First-principles data

Nb2Cs5S4Br9 [Immm] was studied in r2SCAN+rVV10 (remark: without LO-TO splitting), where its top optical phonon equals 589 cm-1.
VF4 (vanadium tetrafluoride) [P21/c] was studied in r2SCAN+U+rVV10 (remark: without LO-TO splitting), where its top optical phonon equals 772 cm-1.
Pd2AgF5 [C2/m] was studied in r2SCAN meta-GGA (remark: without LO-TO splitting), where its top optical phonon equals 518 cm-1.
Within r2SCAN meta-GGA, Li12Na3CsGe4O16 [I4/m] (remark: without LO-TO splitting) is found to have a top optical phonon of 784 cm-1.